Task: estimate the optB88-vdW//rev-vdW-DF2 result for the reaction Ir(hfac)(CO)2(g) + 25/2 H2(g) → Ir(s) + 2 CO2(g) + 5 CH4(g) + 6 HF(g) (hfac: hexafluoroacetylacetonate) (remark: this method missed its lab check, putting depositions too far uphill).
Answer: reaction energy from total electronic energies -9.86 eV, reaction free energy at 200 °C with each gas at 1 bar -8.77 eV, reaction free energy at 300 °C with each gas at 1 bar -8.90 eV and reaction free energy at 400 °C with each gas at 1 bar -9.00 eV

Q: What does optB88-vdW//rev-vdW-DF2 give for the reaction Hf(N(CH3)2)3Cp(g) + SiH3N(CH3)2(g) → HfSi(s) + CH3NCH2(g) + 4 C2H4(g) + 3 HCN(g) + 4 H2(g) (remark: this method missed its lab check, putting depositions too far uphill)?
A: The reaction energy from total electronic energies is 9.62 eV, the reaction free energy at 200 °C with each gas at 1 bar is 1.60 eV, the reaction free energy at 300 °C with each gas at 1 bar is 0.17 eV and the reaction free energy at 400 °C with each gas at 1 bar is -1.26 eV.

Task: estimate the r²SCAN+rVV10//rev-vdW-DF2 result for ZrBr4(g) + 2 SiCl4(g) + 6 H2(g) → ZrSi2(s) + 4 HBr(g) + 8 HCl(g) (remark: this method missed its lab check, putting depositions too far uphill).
Answer: reaction energy from total electronic energies 10.14 eV, reaction free energy at 200 °C with each gas at 1 bar 7.85 eV, reaction free energy at 300 °C with each gas at 1 bar 7.38 eV and reaction free energy at 400 °C with each gas at 1 bar 6.91 eV

Q: What does rev-vdW-DF2 give for the reaction Co(iPr-amd)2(g) + 24 N2O(g) → Co(s) + 12 CO2(g) + 4 HCN(g) + 15 H2(g) + 24 N2(g) (iPr-amd: N,N'-diisopropylacetamidinate) (remark: this method missed its lab check, putting depositions too far uphill)?
A: The reaction energy from total electronic energies is -43.47 eV, the reaction free energy at 200 °C with each gas at 1 bar is -67.81 eV, the reaction free energy at 300 °C with each gas at 1 bar is -71.97 eV and the reaction free energy at 400 °C with each gas at 1 bar is -76.21 eV.

Task: estimate the rev-vdW-DF2 result for Ti(CH3CH(CH3)O)4(gas) + 2 SiH3CH3(gas) → TiSi2(solid) + 4 CH3C(CH3)O(gas) + 4 H2(gas) + 2 CH4(gas) (remark: this method missed its lab check, putting depositions too far uphill).
Answer: reaction energy from total electronic energies 4.66 eV, reaction free energy at 200 °C with each gas at 1 bar -0.64 eV, reaction free energy at 300 °C with each gas at 1 bar -1.60 eV and reaction free energy at 400 °C with each gas at 1 bar -2.56 eV

Task: estimate the r²SCAN+rVV10//rev-vdW-DF2 result for the reaction Cu(dmap)2(g) + 2 Al(C2H5)3(g) → Cu(s) + 2 Al(C2H5)2(dmap)(g) + 2 C2H4(g) + H2(g) (dmap: 1-dimethylamino-2-propoxide) (remark: this method missed its lab check, putting depositions too far uphill).
Answer: reaction energy from total electronic energies -2.90 eV, reaction free energy at 200 °C with each gas at 1 bar -4.08 eV, reaction free energy at 300 °C with each gas at 1 bar -4.28 eV and reaction free energy at 400 °C with each gas at 1 bar -4.48 eV

Q: What does optB88-vdW//rev-vdW-DF2 give for the reaction Sc(acac)3(g) + SiH2I2(g) → ScSi(s) + 9/2 C2H2(g) + 6 CO(g) + 7 H2(g) + 2 I(g) (acac: acetylacetonate) (remark: this method missed its lab check, putting depositions too far uphill)?
A: The reaction energy from total electronic energies is 27.99 eV, the reaction free energy at 200 °C with each gas at 1 bar is 14.07 eV, the reaction free energy at 300 °C with each gas at 1 bar is 11.61 eV and the reaction free energy at 400 °C with each gas at 1 bar is 9.14 eV.

Q: What does r²SCAN+rVV10//rev-vdW-DF2 give for the reaction TiI4(g) + 1/2 Si2Cl6(g) + 7/2 H2(g) → TiSi(s) + 3 HCl(g) + 4 HI(g) (remark: this method missed its lab check, putting depositions too far uphill)?
A: The reaction energy from total electronic energies is 5.40 eV, the reaction free energy at 200 °C with each gas at 1 bar is 3.87 eV, the reaction free energy at 300 °C with each gas at 1 bar is 3.58 eV and the reaction free energy at 400 °C with each gas at 1 bar is 3.30 eV.

Q: What does RPBE//rev-vdW-DF2 give for the reaction Ni(CH2CHCH2)Cp(g) + 3/2 Si2H6(g) → NiSi2(s) + CpH(g) + SiH3CH2CHCH2(g) + 5/2 H2(g) (remark: this method missed its lab check, putting depositions too far uphill)?
A: The reaction energy from total electronic energies is -1.90 eV, the reaction free energy at 200 °C with each gas at 1 bar is -2.94 eV, the reaction free energy at 300 °C with each gas at 1 bar is -3.15 eV and the reaction free energy at 400 °C with each gas at 1 bar is -3.36 eV.

Q: What does optB88-vdW//rev-vdW-DF2 give for the reaction Ni(iPr-dad)2(g) + 1/2 CH3OH(g) + 12 O2(g) → Ni(s) + 12 CO2(g) + 4 HCN(g) + 1/2 CO(g) + 15 H2(g) (iPr-dad: 1,4-diisopropyl-1,4-diazabutadiene) (remark: this method missed its lab check, putting depositions too far uphill)?
A: The reaction energy from total electronic energies is -37.06 eV, the reaction free energy at 200 °C with each gas at 1 bar is -51.24 eV, the reaction free energy at 300 °C with each gas at 1 bar is -53.58 eV and the reaction free energy at 400 °C with each gas at 1 bar is -55.95 eV.

Task: estimate the RPBE//rev-vdW-DF2 result for the reaction Rh(C2H4)2(acac)(g) + 1/2 CH3OH(g) → Rh(s) + Hacac(g) + 2 C2H4(g) + 1/2 HCHO(g) (Hacac: acetylacetone (enol), acac: acetylacetonate) (remark: this method missed its lab check, putting depositions too far uphill).
Answer: reaction energy from total electronic energies 0.23 eV, reaction free energy at 200 °C with each gas at 1 bar -1.47 eV, reaction free energy at 300 °C with each gas at 1 bar -1.78 eV and reaction free energy at 400 °C with each gas at 1 bar -2.09 eV

Task: estimate the optB88-vdW//rev-vdW-DF2 result for the reaction WCl6(g) + B2H6(g) → W(s) + 2 BCl3(g) + 3 H2(g) (remark: this method missed its lab check, putting depositions too far uphill).
Answer: reaction energy from total electronic energies -1.24 eV, reaction free energy at 200 °C with each gas at 1 bar -3.44 eV, reaction free energy at 300 °C with each gas at 1 bar -3.82 eV and reaction free energy at 400 °C with each gas at 1 bar -4.20 eV

Q: What does rev-vdW-DF2 give for the reaction Co(iPr-dad)2(g) + Si2H6(g) → CoSi2(s) + 2 iPr-dad(g) + 3 H2(g) (iPr-dad: 1,4-diisopropyl-1,4-diazabutadiene) (remark: this method missed its lab check, putting depositions too far uphill)?
A: The reaction energy from total electronic energies is -1.34 eV, the reaction free energy at 200 °C with each gas at 1 bar is -3.34 eV, the reaction free energy at 300 °C with each gas at 1 bar is -3.72 eV and the reaction free energy at 400 °C with each gas at 1 bar is -4.10 eV.

Task: estimate the rev-vdW-DF2 result for the reaction Ru(EtCp)2(g) + 1/2 [Al(N(CH3)2)3]2(g) → RuAl(s) + 2 cyclo[C(CHCH3)CHCHCHCH](g) + 3 CH3NCH2(g) + 5/2 H2(g) (remark: this method missed its lab check, putting depositions too far uphill).
Answer: reaction energy from total electronic energies 6.47 eV, reaction free energy at 200 °C with each gas at 1 bar 0.99 eV, reaction free energy at 300 °C with each gas at 1 bar 0.03 eV and reaction free energy at 400 °C with each gas at 1 bar -0.94 eV

Task: estimate the rev-vdW-DF2 result for the conversion of 5 gaseous Ti(CH3CH(CH3)O)4 and 3 gaseous SiCl4 into solid Ti5Si3, 20 gaseous CH3C(CH3)O, 4 gaseous H2 and 12 gaseous HCl (remark: this method missed its lab check, putting depositions too far uphill).
Answer: reaction energy from total electronic energies 38.79 eV, reaction free energy at 200 °C with each gas at 1 bar 14.13 eV, reaction free energy at 300 °C with each gas at 1 bar 9.71 eV and reaction free energy at 400 °C with each gas at 1 bar 5.31 eV

Task: estimate the r²SCAN+rVV10//rev-vdW-DF2 result for the reaction 5 Mo((CH3)3CN)2(N(CH3)2)2(g) + 3 SiH3CH3(g) → Mo5Si3(s) + 10 CH3C(CH2)CH3(g) + 3 CH3NCH2(g) + 17 HCN(g) + 28 H2(g) (remark: this method missed its lab check, putting depositions too far uphill).
Answer: reaction energy from total electronic energies 43.83 eV, reaction free energy at 200 °C with each gas at 1 bar 3.19 eV, reaction free energy at 300 °C with each gas at 1 bar -3.81 eV and reaction free energy at 400 °C with each gas at 1 bar -10.86 eV

Q: What does RPBE//rev-vdW-DF2 give for the reaction HfBr4(g) + 4 SiH2Cl2(g) → HfSi2(s) + 2 SiBr2(g) + 8 HCl(g) (remark: this method missed its lab check, putting depositions too far uphill)?
A: The reaction energy from total electronic energies is 9.35 eV, the reaction free energy at 200 °C with each gas at 1 bar is 6.06 eV, the reaction free energy at 300 °C with each gas at 1 bar is 5.42 eV and the reaction free energy at 400 °C with each gas at 1 bar is 4.77 eV.

Task: estimate the RPBE//rev-vdW-DF2 result for the reaction 2/3 ScSi(s) + SiH2Cl2(g) → 2/3 ScCl3(s) + 5/3 Si(s) + H2(g) (remark: not checked against measurements).
Answer: reaction energy from total electronic energies -1.20 eV, reaction free energy at 200 °C with each gas at 1 bar -0.94 eV, reaction free energy at 300 °C with each gas at 1 bar -0.89 eV and reaction free energy at 400 °C with each gas at 1 bar -0.84 eV

Q: What does rev-vdW-DF2 give for the reaction RuCp2(g) → Ru(s) + 5 C2H2(g) (remark: this method missed its lab check, putting depositions too far uphill)?
A: The reaction energy from total electronic energies is 10.57 eV, the reaction free energy at 200 °C with each gas at 1 bar is 6.75 eV, the reaction free energy at 300 °C with each gas at 1 bar is 6.04 eV and the reaction free energy at 400 °C with each gas at 1 bar is 5.32 eV.

Task: estimate the RPBE//rev-vdW-DF2 result for the reaction MoO2(acac)2(g) + 3 HCOOH(g) → Mo(s) + 2 CH2CCHC(CH2)OH(g) + 3 CO2(g) + 4 H2O(g) (acac: acetylacetonate) (remark: this method missed its lab check, putting depositions too far uphill).
Answer: reaction energy from total electronic energies 4.01 eV, reaction free energy at 200 °C with each gas at 1 bar 0.13 eV, reaction free energy at 300 °C with each gas at 1 bar -0.62 eV and reaction free energy at 400 °C with each gas at 1 bar -1.37 eV

Task: estimate the rev-vdW-DF2 result for the reaction 3 HfN(s) + NH3(g) → Hf3N4(s) + 3/2 H2(g) (remark: not checked against measurements).
Answer: reaction energy from total electronic energies -0.07 eV, reaction free energy at 200 °C with each gas at 1 bar -0.45 eV, reaction free energy at 300 °C with each gas at 1 bar -0.47 eV and reaction free energy at 400 °C with each gas at 1 bar -0.50 eV

Task: estimate the optB88-vdW//rev-vdW-DF2 result for the reaction 2 Mo((CH3)3CN)2(N(CH3)2)2(g) + 29/2 (CH3)2NNH2(g) → Mo2N(s) + 36 CH2NH(g) + 17 CH4(g) (remark: this method missed its lab check, putting depositions too far uphill).
Answer: reaction energy from total electronic energies 14.87 eV, reaction free energy at 200 °C with each gas at 1 bar -16.76 eV, reaction free energy at 300 °C with each gas at 1 bar -22.55 eV and reaction free energy at 400 °C with each gas at 1 bar -28.26 eV

Q: What does rev-vdW-DF2 give for the reaction 2 Ni(CH2CHCH2)Cp(g) + 7 Al(CH3)3(g) + 17/2 H2(g) → Ni2Al3(s) + 2 Al(CH2CHCH2)(CH3)2(g) + 2 AlCp(g) + 17 CH4(g) (remark: this method missed its lab check, putting depositions too far uphill)?
A: The reaction energy from total electronic energies is -14.15 eV, the reaction free energy at 200 °C with each gas at 1 bar is -13.24 eV, the reaction free energy at 300 °C with each gas at 1 bar is -13.35 eV and the reaction free energy at 400 °C with each gas at 1 bar is -13.40 eV.

Q: What does r²SCAN+rVV10//rev-vdW-DF2 give for the reaction 3/2 HfSi(s) + SiH3Cl(g) → 5/4 HfSi2(s) + 1/4 HfCl4(g) + 3/2 H2(g) (remark: this method missed its lab check, putting depositions too far uphill)?
A: The reaction energy from total electronic energies is -0.42 eV, the reaction free energy at 200 °C with each gas at 1 bar is -0.80 eV, the reaction free energy at 300 °C with each gas at 1 bar is -0.87 eV and the reaction free energy at 400 °C with each gas at 1 bar is -0.94 eV.

Task: estimate the rev-vdW-DF2 result for the reaction Pt(CH3)2(cod)(g) + 29 H2O2(g) → Pt(s) + 10 CO2(g) + 38 H2O(g) (cod: 1,5-cyclooctadiene) (remark: this method missed its lab check, putting depositions too far uphill).
Answer: reaction energy from total electronic energies -89.86 eV, reaction free energy at 200 °C with each gas at 1 bar -102.26 eV, reaction free energy at 300 °C with each gas at 1 bar -104.71 eV and reaction free energy at 400 °C with each gas at 1 bar -107.09 eV

Task: estimate the r²SCAN+rVV10//rev-vdW-DF2 result for the reaction 11/7 Mo5Si3(s) + Mo(N(CH3)2)4(g) → 6/7 MoSi2(s) + Si3N4(s) + 8 MoC(s) + 12 H2(g) (remark: this method missed its lab check, putting depositions too far uphill).
Answer: reaction energy from total electronic energies -5.42 eV, reaction free energy at 200 °C with each gas at 1 bar -13.34 eV, reaction free energy at 300 °C with each gas at 1 bar -14.43 eV and reaction free energy at 400 °C with each gas at 1 bar -15.56 eV

Q: What does optB88-vdW//rev-vdW-DF2 give for the reaction MoH2Cp2(g) + 13/2 H2(g) + NH3(g) → MoN(s) + 2 C2H2(g) + 6 CH4(g) (remark: this method missed its lab check, putting depositions too far uphill)?
A: The reaction energy from total electronic energies is -3.29 eV, the reaction free energy at 200 °C with each gas at 1 bar is -2.79 eV, the reaction free energy at 300 °C with each gas at 1 bar is -2.87 eV and the reaction free energy at 400 °C with each gas at 1 bar is -2.92 eV.

Task: estimate the optB88-vdW//rev-vdW-DF2 result for the reaction MoO2Cl2(g) + Si2Cl6(g) + 6 H2(g) → MoSi2(s) + 8 HCl(g) + 2 H2O(g) (remark: this method missed its lab check, putting depositions too far uphill).
Answer: reaction energy from total electronic energies 4.38 eV, reaction free energy at 200 °C with each gas at 1 bar 3.19 eV, reaction free energy at 300 °C with each gas at 1 bar 2.87 eV and reaction free energy at 400 °C with each gas at 1 bar 2.56 eV

Q: What does RPBE//rev-vdW-DF2 give for the reaction TaI5(g) + (CH3)3CNH2(g) → TaN(s) + 1/4 CH3C(CH2)CH3(g) + CH2CCH2(g) + 5 HI(g) (remark: this method missed its lab check, putting depositions too far uphill)?
A: The reaction energy from total electronic energies is 4.43 eV, the reaction free energy at 200 °C with each gas at 1 bar is 0.80 eV, the reaction free energy at 300 °C with each gas at 1 bar is 0.22 eV and the reaction free energy at 400 °C with each gas at 1 bar is -0.37 eV.

Q: What does RPBE//rev-vdW-DF2 give for the reaction 3 Ni(CH2CHCH2)2(g) + AlCl3(g) + 9/2 H2(g) → Ni3Al(s) + 6 CH3CHCH2(g) + 3 HCl(g) (remark: this method missed its lab check, putting depositions too far uphill)?
A: The reaction energy from total electronic energies is -3.83 eV, the reaction free energy at 200 °C with each gas at 1 bar is -4.34 eV, the reaction free energy at 300 °C with each gas at 1 bar is -4.57 eV and the reaction free energy at 400 °C with each gas at 1 bar is -4.78 eV.